* Sn impurity on a mixed (Ge,Si) site at the interface between CoSi2(001) and Si0.5Ge0.5(001), 2D concentration of 1.62×10¹⁴ atoms per cm²: DFT-r2SCAN (remark: the contact is strongly strained; an idealized interface; this method failed its lab check) energy for Ge-site substitution in the Si0.5Ge0.5 interior with respect to the main interfacial site 0.05 eV, energy for Si-site substitution in the Si0.5Ge0.5 interior with respect to the main interfacial site 0.04 eV, energy change on moving the impurity from the main interface site to the Si site in the 7th atomic layer of Si0.5Ge0.5 0.04 eV, solute energy measured from the principal interface site (substitutional for Ge, third Si0.5Ge0.5 atomic plane) 0.05 eV, solute energy measured from the principal interface site (substitutional for Si, third Si0.5Ge0.5 atomic plane) 0.05 eV, energy change on moving the impurity from the main interface site to the Si site in the second atomic layer of Si0.5Ge0.5 0.03 eV
* V3Ir on F-terminated diamond(001): r²SCAN with HSE06 band edges (remark: this method failed its lab check) φBn 0.83 eV, φBp 4.47 eV
* rhombohedral CdCN2(01-12) on a cubic ZnTe(100) substrate: r²SCAN+rVV10 work of separation per unit area 0.52 J/m2, shortest nearest-neighbour distance across the interface 1.99 Å, interface dipole -0.61 eV
* tetragonal Si3Ge(112) [diamond structure (110)] on a tetragonal CuAlSe2(110) substrate: r²SCAN+rVV10 work of separation per unit interface area 1.81 J/m2, smallest atom-to-atom distance between the two slabs 2.24 Å, interface dipole 0.26 eV